According to PET-OMat-S (machine-learned potential), L10 PdPt (superlattice with a 1 + 1 repeat) has a V/N of 15.4 Å^3/atom.
At the SevenNet-0 (machine-learned potential) level, AgAuYTlO4 [P-6m2] (2 + 2 superlattice) shows a VRH shear modulus G of 19.52 GPa, an isotropic Young's modulus in the Voigt–Reuss–Hill (VRH) scheme of 54.80 GPa, an elastic stiffness constant C11 of 124.2 GPa, an elastic stiffness constant C12 of 61.81 GPa, an elastic stiffness constant C13 of 75.50 GPa and an elastic stiffness constant C33 of 214.5 GPa.
According to GLLB-SC, MgZnSi2S6 [P1, triclinic] (superlattice with a 1 + 1 repeat) (remark: doubtful) has a hole effective mass (harmonic mean over directions) of 1.755 m_e.
According to rev-vdW-DF2, Mn2S2TeSe [P2/m, monoclinic] (superlattice with a 2 + 2 repeat) has a formation energy from the elements of -0.51 eV per atom.
At the PBE level, LaPd2GaSb [Pma2, orthorhombic] (superlattice with a 2 + 2 repeat) shows a formation energy from the elements of -0.86 eV per atom.
According to PBE+D3, LiGaSeS [P2/m, monoclinic] (superlattice with a 1 + 1 repeat) has a V/N of 17.8 Å^3/atom.
According to LDA, a sheet of MoSeTe (two layers, turned 180°, Te over Se) (remark: doubtful) has a conduction band minimum below the vacuum level of 4.96 eV.
At the LDA level, a 2D sheet of SnS2 (bilayer, 180° twist, S on top of Sn) shows a conduction band minimum below the vacuum level of 5.52 eV.
At the PET-OMAD-S (machine-learned potential) level, InAl2PAs2 [Imm2, orthorhombic] shows a V/N of 23.6 Å^3/atom.
According to PBE, Al2B2N2AsP [P3m1, trigonal] (superlattice with a 2 + 2 repeat) has a formation energy from the elements of -0.63 eV per atom.
According to r2SCAN, a 2D sheet of WSSe (bilayer, 180° twist, Se on top of W) (remark: doubtful) has a conduction band minimum below the vacuum level of 4.68 eV.
According to r2SCAN, LiBiTe2 [I4_1/amd, tetragonal] has a V/N of 30.1 Å^3/atom.